Computed values

non-defective In–O linkage near the a-SiO2/a-InGaZnO4 heterointerface (model 2), 0.4 Å into the amorphous SiO2 from interface 1, total charge 0, reaction: among the atoms of In-O + H2, a step that breaks H-H and forms In-H and O-H / r²SCAN+rVV10 (remark: one path at one site in one model; not checked against measurements) / energy of reaction (final minus initial state): 1.36 eV
near-interface Si dangling-bond defect backed by one Si and two O in SiO2 on Si(110), 1.4 Å into the amorphous SiO2 from interface 1, total charge 0, reaction: Si-H → H in one of that atom's back bonds / RPBE (remark: one path at one site in one model; the bonds that change differ from those named; the same calculation in HSE06 missed its lab check) / energy of reaction (final minus initial state): 1.62 eV
Si dangling bond (three C back bonds) near the interface of SiO2 with the polar faces of 4H-SiC, 0.8 Å into the 4H-SiC from interface 1, the Si face, (0001), of 4H-SiC against SiO2, total charge 0, reaction: Si-H + NH3 → Si-NH2 + H2 / HISS (remark: one path at one site in one model; the bonds that change differ from those named; not checked against measurements) / energy of reaction (final minus initial state): 0.23 eV